{"formula": "C15H14O5S", "sg": "P-1", "xc": "r²SCAN+rVV10", "average net Bader charge per C atom [e]": 0.14, "average net Bader charge per H atom [e]": 0.07, "average net Bader charge per O atom [e]": -1.26, "average net Bader charge per S atom [e]": 3.17}
{"formula": "intermetallic CrNiRh", "sg": "Imm2", "xc": "r²SCAN", "average net Bader charge per Cr atom [e]": 0.84, "average net Bader charge per Ni atom [e]": -0.20, "average net Bader charge per Rh atom [e]": -0.65}
{"formula": "C11H12N4", "sg": "P-1", "xc": "r²SCAN+rVV10", "average net Bader charge per C atom [e]": 0.20, "average net Bader charge per H atom [e]": 0.09, "average net Bader charge per N atom [e]": -0.83}
{"formula": "C6H7IO3", "sg": "P21", "xc": "r²SCAN+rVV10", "average net Bader charge per C atom [e]": 0.29, "average net Bader charge per H atom [e]": 0.23, "average net Bader charge per O atom [e]": -1.20, "average net Bader charge per I atom [e]": 0.23}